DFT results

* cubic VCu₆₃ (Fm-3m): r²SCAN theoretical density 9.14 g/cm³, E_hull (compound itself excluded from the hull) 12 meV/atom, atomisation energy per atom 3.89 eV/atom, DOS at the Fermi level 0.29 per eV per atom
* orthorhombic LuMn₆Al₆ (Imm2): r²SCAN theoretical density 5.56 g/cm³, E_hull (compound itself excluded from the hull) 38 meV/atom, atomisation energy per atom 3.79 eV/atom, DOS at the Fermi level 0.47 per eV per atom
* tetragonal Ti₄Ga₂AlGe₅ (I-4m2): GGA-PBEsol theoretical density 6.40 g/cm³, E_hull (compound itself excluded from the hull) 26 meV/atom, DOS at the Fermi level 0.50 per eV per atom
* monoclinic Ti₂TaC₃ (C2/c): r²SCAN theoretical density 8.26 g/cm³, atomisation energy per atom 7.64 eV/atom, DOS at the Fermi level 0.26 per eV per atom
* IrPt3Al2 (Pmma): r²SCAN theoretical density 16.00 g/cm³, E_hull (compound itself excluded from the hull) 43 meV/atom, atomisation energy per atom 6.03 eV/atom, DOS at the Fermi level 0.40 per eV per atom
* cubic Er₂Ti₂O₇ (Fd-3m): r²SCAN theoretical density 7.14 g/cm³, E_hull (compound itself excluded from the hull) -8 meV/atom [measured: density 7000 kg/m³]
* orthorhombic MoSeS (Pnma): r2SCAN+D4 theoretical density 5.84 g/cm³, E_hull (compound itself excluded from the hull) 1 meV/atom
* Cd4ZnS5 (Cmc21): r²SCAN theoretical density 4.66 g/cm³, E_hull (compound itself excluded from the hull) 5 meV/atom, atomisation energy per atom 2.89 eV/atom
* hexagonal Hf₃V₂Ge₃ (P6₃/mcm): r²SCAN theoretical density 10.52 g/cm³, E_hull (compound itself excluded from the hull) 6 meV/atom, atomisation energy per atom 5.70 eV/atom, DOS at the Fermi level 0.38 per eV per atom
* orthorhombic PrRh₂Pb (Pmma): r²SCAN theoretical density 10.51 g/cm³, E_hull (compound itself excluded from the hull) -14 meV/atom, DOS at the Fermi level 0.61 per eV per atom
* CuAlGeSe4 (I-4): r²SCAN theoretical density 4.85 g/cm³, E_hull (compound itself excluded from the hull) -4 meV/atom, atomisation energy per atom 3.64 eV/atom [measured: CuAlGeSe4 (tetragonal): density 4.75 g/cm³ (experimental density)]
* tetragonal PdSe (P4₂/m): r2SCAN+rVV10 theoretical density 7.78 g/cm³, E_hull (compound itself excluded from the hull) -15 meV/atom, atomisation energy per atom 3.95 eV/atom, DOS at the Fermi level 0.05 per eV per atom [measured: density 7.8 g/cm³]
* triclinic Pd₅Se₈ (P-1): r²SCAN theoretical density 5.95 g/cm³, E_hull (compound itself excluded from the hull) 63 meV/atom, atomisation energy per atom 3.41 eV/atom, DOS at the Fermi level 0.09 per eV per atom
* TcAl6 (Cmcm): DFT-LDA theoretical density 3.96 g/cm³, E_hull (compound itself excluded from the hull) 8 meV/atom, DOS at the Fermi level 0.23 per eV per atom [measured: density 3.83 g/cm³ (X-ray)]
* hexagonal NaFe₆Ge₆ (P6/mmm): r²SCAN theoretical density 7.26 g/cm³, E_hull (compound itself excluded from the hull) 30 meV/atom, atomisation energy per atom 4.08 eV/atom, DOS at the Fermi level 0.35 per eV per atom
* La3Mg4In4 (Immm): r²SCAN theoretical density 5.36 g/cm³, E_hull (compound itself excluded from the hull) -18 meV/atom, atomisation energy per atom 3.09 eV/atom, DOS at the Fermi level 0.32 per eV per atom
* tetragonal Ca₂ZnAsN (P4/mmm): r2SCAN+rVV10 theoretical density 4.26 g/cm³, E_hull (compound itself excluded from the hull) 80 meV/atom, atomisation energy per atom 3.79 eV/atom, DOS at the Fermi level 0.06 per eV per atom
* rhombohedral ordered Mg₀.₅Zn₀.₅SnO₃ (R3): r²SCAN theoretical density 6.28 g/cm³, E_hull (compound itself excluded from the hull) 26 meV/atom, atomisation energy per atom 4.70 eV/atom
* TiBi (P4/nmm): rev-vdW-DF2 theoretical density 8.79 g/cm³, E_hull (compound itself excluded from the hull) 24 meV/atom, DOS at the Fermi level 0.74 per eV per atom
* trigonal Li₂ZnGe₃ (P3m1): r²SCAN theoretical density 4.84 g/cm³, E_hull (compound itself excluded from the hull) 38 meV/atom, atomisation energy per atom 2.93 eV/atom, DOS at the Fermi level 0.16 per eV per atom
* tetragonal La₄AuCl₃ (I4/mmm): r2SCAN+rVV10 theoretical density 6.73 g/cm³, E_hull (compound itself excluded from the hull) -19 meV/atom, atomisation energy per atom 4.79 eV/atom, DOS at the Fermi level 0.50 per eV per atom
* trigonal K₃Tl(TeO₃)₂ (P-3): r2SCAN+rVV10 theoretical density 4.71 g/cm³, E_hull (compound itself excluded from the hull) 23 meV/atom, atomisation energy per atom 3.75 eV/atom
* orthorhombic ordered PbZr₀.₂Ti₀.₈O₃ (Cmm2): r2SCAN+U theoretical density 7.74 g/cm³, E_hull (compound itself excluded from the hull) 10 meV/atom
* forsterite (Mg₂SiO₄), no spin: r²SCAN theoretical density 3.23 g/cm³, atomisation energy per atom 5.86 eV/atom [measured: Mg2SiO4 (forsterite, Pnma): density 3.22 g/cm³ (specific gravity)]